First-principles data

- InSiS3 (R-3, no. 148): HSE06+D3 calculated least direct gap 2.95 eV, density 3.84 g/cm³, energy above competing phases -1 meV/atom
- Rb2KAlF6 (Fm-3m), (210) surface: r²SCAN surface energy 0.48 J/m²
- pyrite-type CdSe2, temperature: 600, carriers: electrons, doping: 19: r²SCAN mobility of electrons at 600 K by AMSET along the second-best axis 11 cm²/(V s), share of polar phonons in the pure crystal's scattering of electrons at 600 K 94 %, rate at which polar phonons scatter electrons in the pure crystal at 600 K 200.5 per ps, mobility with 10¹⁹ electrons per cm³ at 600 K by AMSET 10 cm²/(V s), conductivity with 10¹⁹ electrons per cm³ at 600 K by AMSET 16 S/cm, peak power factor with electrons at 600 K by AMSET along the best axis 15.6 μW/(cm K²)
- Ni2Ba2I (P-6m2, no. 187): r²SCAN shear modulus 18 GPa, Young's modulus 46 GPa
- PdScGe (P-62m, no. 189): r2SCAN+rVV10 width of the hyperbolic range of photon energy 0.00 eV, chroma C* 4, lightness L* 73, redness a* 3, yellowness b* 2, least plasma energy over polarisations 3.09 eV
- VIn3O6 (R-3, no. 148): r2SCAN+U calculated Kane energy of the transition across the least direct gap 0.00 eV, calculated height of the onset of absorption above the band gap 1.09 eV, birefringence at 589 nm 0.017, refractive index at 589 nm 2.18
- PtAgPS2 (Cmc2_1, no. 36): r2SCAN with independent particles and HSE06's gap, at long wavelengths long-wave birefringence by independent particles 0.058, long-wave refractive index by independent particles 3.59
- Y4Ra3O9 (R32, no. 155): an optimally tuned hybrid with spin-orbit coupling calculated band gap 5.11 eV
- Zn3Se2S (Cc, no. 9): r²SCAN electronic permittivity by r2SCAN 6.07
- Mn2FeZnN (P4/mmm): r²SCAN density 6.88 g/cm³, energy above competing phases 44 meV/atom, cohesive energy 3.76 eV/atom, states at Fermi level 0.21 per eV per atom
- Ti3GeO8 (P2/m, no. 10): PBE0 calculated band gap 4.02 eV
- Mo3B2 (P4/mbm, no. 127): linear response in r2SCAN electron-phonon coupling λ 0.68
- Pd2Te (Pnma, no. 62): r²SCAN density 9.89 g/cm³, cohesive energy 3.80 eV/atom, states at Fermi level 0.49 per eV per atom
- Zr3Co8Cu (R3m), wavelength: 633, thickness: 10: r2SCAN, for the best-conducting or the mean polarisation (remark: above a zero of ε1 at 0.71 eV that is too damped to count) energy of the lowest plasmon for the best-conducting or the mean polarisation 16.00 eV
- (061)-oriented Cd2Th3C surface (Cmmm, no. 65): r²SCAN work function 3.14 eV
- Li2ZnSiTe4 (I-42m): r²SCAN lattice thermal conductivity along a at 300 K by the Boltzmann equation in r2SCAN 6.96 W/(m K), lattice thermal conductivity along b at 300 K by the Boltzmann equation in r2SCAN 6.96 W/(m K), lattice thermal conductivity along c at 300 K by the Boltzmann equation in r2SCAN 3.28 W/(m K), free path beyond which half of the heat is carried at 300 K by the Boltzmann equation in r2SCAN 55.3 nm, mean lattice thermal conductivity with one isotope of each element at 300 K by the Boltzmann equation in r2SCAN 5.95 W/(m K), share of the heat-carrying phonons' scattering that is by four-phonon collisions at 300 K by the Boltzmann equation in r2SCAN 15.4 %
- Zn2Zr4O (P4/mmm, no. 123): anisotropic Eliashberg theory in r2SCAN superconducting temperature by anisotropic Eliashberg theory in r2SCAN 0.7 K
- NiTmGe2 (Cmcm, no. 63): r²SCAN (remark: 4f moments left out) net magnetic moment 0.00 μB per atom
- ordered Mg0.75Zn0.25Te (I-42m, no. 121): r2SCAN+rVV10 formation energy -0.89 eV per atom
- (311)-oriented SnPb7Te8 surface (Fm-3m, no. 225): r2SCAN+rVV10 surface energy 0.43 J/m²
- RaMo3O10 (P21/c), (001) surface: r²SCAN (remark: perhaps lowered by a distortion) surface energy 0.33 J/m²
- (10-13)-oriented Ru3Mn surface (P6_3/mmc, no. 194): r²SCAN surface energy 2.73 J/m²
- InBiTe (Pnma, no. 62), temperature: 300, bands: hse06, carriers: holes, doping: 19: AMSET without the carriers' screening of phonons (r2SCAN's bands fitted to HSE06's, with spin-orbit coupling) Seebeck coefficient with 10¹⁹ holes per cm³ at 300 K by AMSET 258 μV/K, peak power factor with holes at 300 K by AMSET 9.7 μW/(cm K²), peak power factor with holes at 300 K by AMSET along the best axis 24.9 μW/(cm K²), ratio of the best axis's peak power factor with holes at 300 K by AMSET to the worst axis's at that doping 54.4, peak figure of merit with holes at 300 K for an assumed lattice 0.25
- NiSO4 (Cmcm): r2SCAN+U+rVV10 net magnetic moment 0.00 μB per atom
- Be2MgTe3 (Cc, no. 9), temperature: 300, mass of: Be, mass: 65.0: Boltzmann equation in r2SCAN+rVV10, with Be's mass set to 65 mean lattice thermal conductivity at 300 K by the Boltzmann equation in r2SCAN, with one element's mass changed 10.21 W/(m K), lattice thermal conductivity in its best direction at 300 K by the Boltzmann equation in r2SCAN, with one element's mass changed 10.84 W/(m K), lattice thermal conductivity in its worst direction at 300 K by the Boltzmann equation in r2SCAN, with one element's mass changed 9.82 W/(m K), ratio of the best direction's lattice thermal conductivity to the worst's at 300 K by the Boltzmann equation in r2SCAN, with one element's mass changed 1.10, mean lattice thermal conductivity with one isotope of each element at 300 K by the Boltzmann equation in r2SCAN, with one element's mass changed 10.50 W/(m K), mean width of the phonons, as a share of their frequency, at 300 K by the Boltzmann equation in r2SCAN, with one element's mass changed 0.60 %
- MnMgSe2 (R-3m, no. 166): r²SCAN formation energy -1.17 eV per atom
- Ta2ZnSr3O9 (P-3m1, no. 164), gap: own: MPB, on r2SCAN shortest wavelength at which a waveguide's dispersion is anomalous 661 nm
- half-Heusler ZnLiAs (F-43m, no. 216): an optimally tuned hybrid (PBE-based, with a spin-orbit correction) calculated excess of the least direct gap over the band gap, by the optimally tuned hybrid 0.00 eV
- (10-10)-oriented SrSb4O11 surface (P6_322, no. 182): r²SCAN surface energy 1.25 J/m²
- Mg4RbP3 (R-3m, no. 166): r2SCAN+rVV10 density 2.40 g/cm³, energy above competing phases 35 meV/atom, cohesive energy 3.12 eV/atom
- (001)-oriented Al10Fe2Y surface (Cmcm, no. 63), no spin: LDA surface energy 1.50 J/m²
- ordered Mg0.5Hg0.25Cd0.25Se (I-42m, no. 121): r²SCAN electronic permittivity by r2SCAN 5.85